{"compound": "CsMg₃ZnPAs₂", "space_group": "Pmm2", "system": "biaxially strained by -1.5% in the (010) plane", "method": "HSE06 hybrid DFT", "theoretical E_g (direct) [eV]": 1.584, "directionally averaged hole effective mass (harmonic mean) [mₑ]": 0.417, "50th-percentile optical transition energy [eV]": 4.779}